According to scalar-relativistic r2SCAN, an isolated Fe⁰–Rb⁰ atom pair (lowest-energy electronic state found) has a highest occupied one-electron energy level at an internuclear separation of 0.6 Å of -2.57 eV, a highest occupied one-electron energy level at an internuclear separation of 0.7 Å of -2.37 eV, a highest occupied one-electron energy level at an internuclear separation of 0.8 Å of -3.39 eV, a highest occupied one-electron energy level at an internuclear separation of 0.9 Å of -4.80 eV, a highest occupied one-electron energy level at an internuclear separation of 1 Å of -5.33 eV and a highest occupied one-electron energy level at an internuclear separation of 1.1 Å of -4.67 eV.

At the r2SCAN + defect scattering theory level, a silicon substitutional (Si(Al)) in Al (aluminium) (space group Fm3̄m) shows a dilute-limit defect resistivity per at.% of 0.717 μΩ cm per at.%.

At the r²SCAN level, antipolar Pbca-HfO₂ with 6.25% of the host cations replaced by cerium (-2% biaxial strain relative to the polar phase's (001) plane, lowest-energy orientation for this phase, one Hf₃₀Ce₂O₆₄ SQS cell) (remark: not checked against measurements) shows an energy above the polar Pca2_1 film of -39.9 meV per formula unit.

According to r2SCAN with HSE06 band edges, a carbon substitutional on nitrogen (C(N)) in ordered Sc₀.₁₂₅Al₀.₈₇₅N (space group Cm) (ordered alloy, Wyckoff 4b, NN: 3 Al + 1 Sc, d_avg = 1.91 Å) (remark: such peaks were too low in GaN; this method missed its lab check on levels) has a vertical emission energy for radiative electron capture by the 0 state of 2.04 eV.